First-principles data

Calculations on the reaction SiF2N(CH3)2* → N(CH3)2* + SiF2* on Si-terminated TaSi2(10-12) with optB88-vdW//rev-vdW-DF2 (remark: not checked against measurements) yield a reaction energy at infinite separation of the adsorbed species of 0.52 eV.
With LAK on r²SCAN geometries, we obtain for a Ga atom (bonded to 5 O; to 4 O without the defect; 2.40 Å from the defect) at interstitial H (charge -1; as a hydroxyl; nearest metals Ga at 2.3 Å, Ga at 2.4 Å, Zn at 2.4 Å, In at 2.6 Å and Zn at 2.7 Å) in amorphous-phase InGaZnO4 (remark: such values missed their lab check; a learned potential made the glass; it may ionize in a larger cell; metals trap two of the electrons, and in HSE06 such forms are almost never as stable as charge +1; includes a lasting rearrangement of the glass) a ⁷¹Ga C_Q of -13.3 MHz.
With DFT (r2SCAN), we obtain for an O atom (bonded to 2 In, 1 Ga and 1 Zn; 3.81 Å from the defect) at an O vacancy holding one H (charge +1; as H on metal; the missing O was bonded to 1 In, 1 Ga and 2 Zn; nearest metals Ga at 1.8 Å, Zn at 2.0 Å, Zn at 2.4 Å, In at 2.6 Å and Zn at 3.5 Å) in amorphous oxide with a metal composition of In:Ga:Zn = 2:1:3 (remark: not checked against measurements; a learned potential made the glass; without the cell's charged background, about 0.2 eV higher per unit of positive charge; with the core hole its sign may differ) a ΔE_B(O 1s, initial state) with respect to the pristine-film O average of 0.85 eV and an initial-state O 1s core-level shift (CLS) from the same atom's binding energy in the pristine structure of 0.07 eV.
Calculations on Te-doped Si (Fd-3m, 3.12 at.% substitutional Te, 1.5×10²¹ cm⁻³) (periodic array of neutral dopants, at the undoped r2SCAN lattice, no spin-orbit coupling) with TASK on r²SCAN geometries (remark: not checked against measurements) yield a spectral weight of the band crossing E_F after unfolding of 62 %, a Te contribution to the band at the Fermi level of 14 % and a Fermi-surface band character from the original atom on the dopant site, before substitution of 3.1 %.
Calculations on the reaction Ru(chd)(CO)3 → C9H7O3Ru* + H* (by C-H scission; Ru(chd)(CO)3 = tricarbonyl(1,3-cyclohexadiene)ruthenium) at a full inhibitor layer of 3-hexyne (bound by hexyne → C6H9* + ½ H2; 3.2 per nm²) on bare Ru(0001) surface (1.57 nm² cell) with r²SCAN+rVV10 (remark: an unconfirmed saddle; the inhibitors move aside, over an unknown barrier) yield a d_TS(C–H), reacting atoms of 1.83 Å, a d_TS(H–Ru), reacting atoms of 1.99 Å and a d_TS(C–Ru), reacting atoms of 2.63 Å.
Calculations on the gas-phase dissociation SiEtF2⁺ → SiF2 + C2H5⁺ with ωB97M-V//ωB97X-D3(BJ) (remark: not checked against measurements) yield a fragmentation energy at 0 K of 2.08 eV.
With ωB97M-V/SMD//B3LYP-D4 with no outer waters and a literature proton hydration energy, we obtain for the aqueous half-reaction [Co(NH3)5(H2O)]³⁺ + e⁻ ⇌ [Co(NH3)5(H2O)]²⁺ (remark: this method missed its lab check; the method's mean absolute error on like measurements is 0.49 V) a standard redox potential (vs. SHE) of 0.97 V.
Calculations on S migration by the vacancy mechanism in wurtzite AlN (P63mc) (path: the lowest for long-range travel within one plane, on N's site, paired with a vacancy of N, charge +2) with DD-r²SCAN (remark: the pair may not be bound; a rival form or path lies close; not checked against measurements) yield a volume of migration, defined as +∂E_m/∂p of 2.4 Å³, a rate of change of the diffusion barrier with equibiaxial tensile strain in the (001) plane of -46 meV/%, a smallest signed change in migration barrier per unit tensile strain over all orientations, uniaxial stress along [100] of -84 meV/% and a maximum strain derivative of the migration barrier over orientations, uniaxial stress along [100] (tensile strain positive) of 102 meV/%.
Calculations on Ge on In's site with added H near the interface of amorphous HfO2 on amorphous In3GaZn2O8 (3.3 Å into the amorphous In3GaZn2O8 from interface 1) with hybrid DFT (HSE06) (remark: one site in one model) yield a net spin polarization N↑ − N↓ in charge state +1 of 1 Bohr magnetons and a peak single-atom spin from Hirshfeld population analysis, on Ge, in the +1 charge state of 0.38 Bohr magnetons.
Calculations on HCO* → CH* + O* on Mo(110) with harmonic transition-state theory on r²SCAN+rVV10//rev-vdW-DF2 (remark: the same calculation in rev-vdW-DF2 missed its lab check on barriers) yield a log10 of the forward rate constant in s⁻¹ at 200 °C of 10.4, a log10 of the forward rate constant in s⁻¹ at 300 °C of 10.9, a log10 of the forward rate constant in s⁻¹ at 400 °C of 11.3 and a log10 of the backward rate constant in site⁻¹ s⁻¹ at 300 °C and unit coverages of -7.1.
Calculations on a pair made of B replacing Si and B replacing C (B_Si–B_C) in 4H-carborundum (4H polytype, charge -1, spin 1/2, on the hexagonal site of Si and the quasi-cubic site of C, about Cs symmetry, nucleus: B with 3 C at 1.69 to 1.70 Å, part of the defect, 2.05 Å from the atom with the most spin) with DD-PBE0 on HSE06 geometries yield an isotropic ¹¹B hyperfine coupling constant of 10.8 MHz, a dipolar hyperfine coupling T of ¹¹B (A∥ = a_iso + 2T) of 16.7 MHz, a boron-11 quadrupole coupling constant (QCC) of 1.76 MHz and an integrated spin magnetization in the atom's Voronoi volume of 0.207 electrons.
With ωB97M-V//ωB97X-D3(BJ), we obtain for the gas-phase dissociation InH2Me⁺ → InHMe + H⁺ (remark: not checked against measurements) a fragmentation energy at 0 K of 7.79 eV.